First-principles data

Compound; Space group; System; Functional; Remark; In 3d initial-state CLS (binding-energy scale, perfect-crystal reference) of one atom at a distance of 3.7 Å from the defect centre [eV]; In 3d initial-state CLS (binding-energy scale, perfect-crystal reference) of one atom at a distance of 3.8 Å from the defect centre [eV]; In 3d initial-state CLS (binding-energy scale, perfect-crystal reference) of one atom at a distance of 3.9 Å from the defect centre [eV]; P 2p initial-state CLS (binding-energy scale, perfect-crystal reference) of one atom at a distance of 4.0 Å from the defect centre [eV]; P 2p initial-state CLS (binding-energy scale, perfect-crystal reference) of one atom at a distance of 4.1 Å from the defect centre [eV]; ΔE_B(In 3d) relative to the perfect crystal (initial state, mean of 2 atoms 4.8 Å from the defect centre, 3rd highest value among 3 kinds of site there) [eV]
zincblende InP; F-43m; P antisite on the In site paired with a P antisite on the In site (P_In–P_In), in the q = -2 charge state; r2SCAN meta-GGA; "such values missed their lab check, which had only other elements; one k-point can split like atoms by about 0.3 eV"; -0.50; -0.06; -0.61; -0.93; -0.90; -0.36